Crystal, System, Method, Net spin on all the Ir atoms [electrons], Net spin on all the O atoms [electrons], Net spin on all the Ti atoms [electrons]
rutile TiO2, "iridium on the titanium site, charge +2, spin 3/2, about D2h symmetry", DD-PBE0 on HSE06 geometries, 1.51, 1.47, 0.02